First-principles data

A 2D slab of SnS (uniaxial ε = +3.2% along the shortest lattice translation) was studied in DFT-PBEsol (remark: without LO-TO splitting), where its highest phonon wavenumber at q = 0 (without LO–TO splitting) equals 301 cm-1.